Calculated properties

HSE06 + SOC gives electron carriers in Ta$_{2}$Rh$_{2}$GaSb (I$\bar{4}$2d) a thermoelectric power (TEP) at 900 K with doping of 1e+18 per cubic centimetre of -613 uV/K, a thermoelectric power (TEP) at 900 K with doping of 1e+19 per cubic centimetre of -418 uV/K, a thermoelectric power (TEP) at 900 K with doping of 1e+20 per cubic centimetre of -229 uV/K and a thermoelectric power (TEP) at 900 K with doping of 1e+21 per cubic centimetre of -86 uV/K.
r2SCAN + SOC gives electron carriers in TaO$_{2}$F (Imma) a thermoelectric power (TEP) at 900 K with doping of 1e+18 per cubic centimetre of -699 uV/K, a thermoelectric power (TEP) at 900 K with doping of 1e+19 per cubic centimetre of -501 uV/K, a thermoelectric power (TEP) at 900 K with doping of 1e+20 per cubic centimetre of -311 uV/K and a thermoelectric power (TEP) at 900 K with doping of 1e+21 per cubic centimetre of -148 uV/K.
r2SCAN + SOC predicts that electron carriers in Bi$_{7}$Ta$_{3}$O$_{18}$ (C2/m) has a thermoelectric power (TEP) at 900 K with doping of 1e+18 per cubic centimetre of -712 uV/K, a thermoelectric power (TEP) at 900 K with doping of 1e+19 per cubic centimetre of -513 uV/K, a thermoelectric power (TEP) at 900 K with doping of 1e+20 per cubic centimetre of -315 uV/K and a thermoelectric power (TEP) at 900 K with doping of 1e+21 per cubic centimetre of -119 uV/K.
r2SCAN + SOC gives electron carriers in Ag$_{2}$SiTe$_{2}$Se (Cmc2$_{1}$) (remark: The undoped crystal's own electrons and holes change the coefficient by 10 μV/K or more up to 10¹⁸ per cm³ at 900 K, and the second set's often at heavier doping and lower temperature too. Those values hang on the gap, and on giving electrons and holes the same relaxation time. r2SCAN usually makes a gap too narrow. HSE06 gives these bands a gap of 1.03 eV) a thermoelectric power (TEP) at 900 K with doping of 1e+18 per cubic centimetre of -276 uV/K, a thermoelectric power (TEP) at 900 K with doping of 1e+19 per cubic centimetre of -333 uV/K, a thermoelectric power (TEP) at 900 K with doping of 1e+20 per cubic centimetre of -202 uV/K and a thermoelectric power (TEP) at 900 K with doping of 1e+21 per cubic centimetre of -98 uV/K.
r2SCAN + SOC gives electron carriers in CuInSnS$_{4}$ thiospinel (Imma) (remark: The undoped crystal's own electrons and holes change the coefficient by 10 μV/K or more up to 10¹⁸ per cm³ at 600 K and up to 10¹⁹ at 900 K, and the second set's often at heavier doping and lower temperature too. Those values hang on the gap, and on giving electrons and holes the same relaxation time. r2SCAN usually makes a gap too narrow. HSE06 gives these bands a gap of 1.32 eV) a thermoelectric power (TEP) at 900 K with doping of 1e+18 per cubic centimetre of -283 uV/K, a thermoelectric power (TEP) at 900 K with doping of 1e+19 per cubic centimetre of -369 uV/K, a thermoelectric power (TEP) at 900 K with doping of 1e+20 per cubic centimetre of -232 uV/K and a thermoelectric power (TEP) at 900 K with doping of 1e+21 per cubic centimetre of -77 uV/K.
HSE06 + SOC gives electrons in MgCuP (Pnma) a thermoelectric power (TEP) at 900 K with doping of 1e+18 per cubic centimetre of -89 uV/K, a thermoelectric power (TEP) at 900 K with doping of 1e+19 per cubic centimetre of -286 uV/K and a thermoelectric power (TEP) at 900 K with doping of 1e+20 per cubic centimetre of -165 uV/K.
r2SCAN + SOC predicts that holes in BiAl2Se4 (P4/nnc, no. 126) has a thermoelectric power (TEP) at 900 K with doping of 1e+18 per cubic centimetre of 796 uV/K, a thermoelectric power (TEP) at 900 K with doping of 1e+19 per cubic centimetre of 598 uV/K, a thermoelectric power (TEP) at 900 K with doping of 1e+20 per cubic centimetre of 400 uV/K and a thermoelectric power (TEP) at 900 K with doping of 1e+21 per cubic centimetre of 199 uV/K.
r2SCAN + SOC gives electron carriers in BaMgSi (Pnma) (remark: The undoped crystal's own electrons and holes change the coefficient by 10 μV/K or more up to 10¹⁸ per cm³ at 300 K, up to 10¹⁹ at 600 K and up to 10²⁰ at 900 K, and the second set's often at heavier doping and lower temperature too. Those values, of which some even have their sign reversed, hang on the gap, and on giving electrons and holes the same relaxation time. r2SCAN usually makes a gap too narrow. HSE06 gives these bands a gap of 0.37 eV) a thermoelectric power (TEP) at 900 K with doping of 1e+18 per cubic centimetre of 19 uV/K, a thermoelectric power (TEP) at 900 K with doping of 1e+19 per cubic centimetre of -24 uV/K, a thermoelectric power (TEP) at 900 K with doping of 1e+20 per cubic centimetre of -200 uV/K and a thermoelectric power (TEP) at 900 K with doping of 1e+21 per cubic centimetre of -106 uV/K.
r2SCAN + SOC gives valence-band holes in inverse perovskite Ba$_{3}$GeO (Pnma) (remark: The undoped crystal's own electrons and holes change the coefficient by 10 μV/K or more up to 10¹⁹ per cm³ at 600 K and up to 10²⁰ at 900 K, and the second set's often at heavier doping and lower temperature too. Those values hang on the gap, and on giving electrons and holes the same relaxation time. r2SCAN usually makes a gap too narrow. HSE06 gives these bands a gap of 0.57 eV) a thermoelectric power (TEP) at 900 K with doping of 1e+18 per cubic centimetre of 14 uV/K, a thermoelectric power (TEP) at 900 K with doping of 1e+19 per cubic centimetre of 179 uV/K, a thermoelectric power (TEP) at 900 K with doping of 1e+20 per cubic centimetre of 314 uV/K and a thermoelectric power (TEP) at 900 K with doping of 1e+21 per cubic centimetre of 142 uV/K.
HSE06 + SOC gives electron carriers in K$_{2}$BaMo$_{2}$O$_{8}$ (R$\bar{3}$m) a thermoelectric power (TEP) at 900 K with doping of 1e+18 per cubic centimetre of -828 uV/K, a thermoelectric power (TEP) at 900 K with doping of 1e+19 per cubic centimetre of -629 uV/K, a thermoelectric power (TEP) at 900 K with doping of 1e+20 per cubic centimetre of -431 uV/K and a thermoelectric power (TEP) at 900 K with doping of 1e+21 per cubic centimetre of -235 uV/K.
HSE06 + SOC gives holes in GeF2 (Pnma) a thermoelectric power (TEP) at 900 K with doping of 1e+18 per cubic centimetre of 836 uV/K, a thermoelectric power (TEP) at 900 K with doping of 1e+19 per cubic centimetre of 638 uV/K, a thermoelectric power (TEP) at 900 K with doping of 1e+20 per cubic centimetre of 440 uV/K and a thermoelectric power (TEP) at 900 K with doping of 1e+21 per cubic centimetre of 249 uV/K.
r2SCAN + SOC predicts that electron carriers in MnAlSi (Pnma) (remark: The undoped crystal's own electrons and holes change the coefficient by 10 μV/K or more up to 10¹⁸ per cm³ at 600 K and up to 10¹⁹ at 900 K, and the second set's often at heavier doping and lower temperature too. Those values hang on the gap, and on giving electrons and holes the same relaxation time) has a thermoelectric power (TEP) at 900 K with doping of 1e+18 per cubic centimetre of -145 uV/K, a thermoelectric power (TEP) at 900 K with doping of 1e+19 per cubic centimetre of -435 uV/K, a thermoelectric power (TEP) at 900 K with doping of 1e+20 per cubic centimetre of -426 uV/K and a thermoelectric power (TEP) at 900 K with doping of 1e+21 per cubic centimetre of -234 uV/K.
HSE06 + SOC gives electron carriers in dolomite (CaMg(CO$_{3}$)$_{2}$) a thermoelectric power (TEP) at 900 K with doping of 1e+18 per cubic centimetre of -737 uV/K, a thermoelectric power (TEP) at 900 K with doping of 1e+19 per cubic centimetre of -539 uV/K, a thermoelectric power (TEP) at 900 K with doping of 1e+20 per cubic centimetre of -343 uV/K and a thermoelectric power (TEP) at 900 K with doping of 1e+21 per cubic centimetre of -163 uV/K.
HSE06 + SOC gives holes in Cd3BeTe4 (P-43m) a thermoelectric power (TEP) at 900 K with doping of 1e+18 per cubic centimetre of 649 uV/K, a thermoelectric power (TEP) at 900 K with doping of 1e+19 per cubic centimetre of 452 uV/K, a thermoelectric power (TEP) at 900 K with doping of 1e+20 per cubic centimetre of 258 uV/K and a thermoelectric power (TEP) at 900 K with doping of 1e+21 per cubic centimetre of 100 uV/K.
HSE06 + SOC predicts that valence-band holes in PbVO$_{3}$Cl (Pnma) has a thermoelectric power (TEP) at 900 K with doping of 1e+18 per cubic centimetre of 800 uV/K, a thermoelectric power (TEP) at 900 K with doping of 1e+19 per cubic centimetre of 602 uV/K, a thermoelectric power (TEP) at 900 K with doping of 1e+20 per cubic centimetre of 404 uV/K and a thermoelectric power (TEP) at 900 K with doping of 1e+21 per cubic centimetre of 209 uV/K.
HSE06 + SOC gives electrons in ThRu4P12 (Im-3) a thermoelectric power (TEP) at 900 K with doping of 1e+18 per cubic centimetre of 85 uV/K, a thermoelectric power (TEP) at 900 K with doping of 1e+19 per cubic centimetre of 4 uV/K, a thermoelectric power (TEP) at 900 K with doping of 1e+20 per cubic centimetre of -344 uV/K and a thermoelectric power (TEP) at 900 K with doping of 1e+21 per cubic centimetre of -206 uV/K.